According to PET-OMAD-S (machine-learned potential), a v(S)^{×} center (6-fold site) in Sn2BaCs2S4 (space group #12) (27-atom host supercell, chemical potentials taken from the elemental phases) has a formation enthalpy of 2.2 eV. According to r²SCAN+SOC, a v(N)^{×} center in GaYLa2N (space group #123) (30-atom host supercell, chemical potentials taken from the elemental phases) (remark: doubtful: it includes the strain energy of another functional's geometry) has a formation enthalpy of 4.4 eV. At the MS-B86bl level, a v(Si)^{×} center in PdTi2Si2 (space group #127) (30-atom host supercell, chemical potentials taken from the elemental phases) (remark: doubtful: it includes the strain energy of another functional's geometry) shows a formation enthalpy of 2.5 eV. According to HSE06 hybrid DFT, a v(Rh)^{×} center in RhSi2 (space group #64) (supercell of 48 atoms, under silicon-rich conditions) (remark: doubtful: it includes the strain energy of another functional's geometry) has a formation enthalpy of 1.6 eV.